At the HSE level, rhombohedral ordered In<sub>0.6</sub>Ga<sub>0.4</sub>P<sub>0.4</sub>Sb<sub>0.6</sub> [R3m] shows a computed bandgap energy of 0.0 eV. At the GGA-PBEsol level, orthorhombic As<sub>4</sub>Pt<sub>4</sub>Y<sub>3</sub> [Immm] shows a computed bandgap energy of 0.0 eV. According to PBEsol+DMFT, B2 RuTa (at 3 GPa) has a computed bandgap energy of 0.0 eV. According to HSE, orthorhombic ordered CsCaP<sub>0.5</sub>As<sub>0.5</sub> [Pmma] has a computed bandgap energy of 2.3 eV. At the HSE level, CsCl-type NiTi (at 8 GPa) shows a computed bandgap energy of 0.0 eV. Experiment gives NiTi (austenite, Pm-3m) at ambient pressure a band gap of 0 eV (metallic, no gap). At the MGGAC level, monoclinic N<sub>2</sub>Se<sub>2</sub>Sr<sub>5</sub> [C2/m] shows a computed bandgap energy of 1.3 eV. According to rVV10, Sn4Ta4TeSe3 [I4mm] (-1% biaxial strain in the (001) plane) has a computed bandgap energy of 0.0 eV. At the HSE level, trigonal CaCu<sub>2</sub>LaPb<sub>2</sub> [P-3m1] shows a computed bandgap energy of 0.0 eV.